Simulation summary

WC run on PbSnSTe in P2₁/m, #11 finished: ΔHf = -0.49 eV/atom
r2SCAN run on Pd2NiGa in P4/mmm finished: ΔHf = -0.38 eV/atom
r2SCAN run on Ni-Ag-Cu-Al compound NiAgCuAl₅ in P3m1, #156 finished: ΔHf = -0.17 eV/atom
PBEsol run on zirconium titanium molybdenum silicide (Zr₂TiMoSi₄) in Pm, #6 finished: ΔHf = -0.75 eV/atom
r2SCAN run on MgGeAl₂In₂Te₈ in Cm, #8 finished: ΔHf = -0.41 eV/atom
PBEsol run on Cu₂HgSiS₂Te₂ in Fmm2, #42 finished: ΔHf = -0.23 eV/atom
HSE06 run on Ta₃BC₃ in Imm2, #44 finished: ΔHf = -0.21 eV/atom
RPA@r²SCAN run on ZrTaPd8 in Cmmm finished: ΔHf = -0.23 eV/atom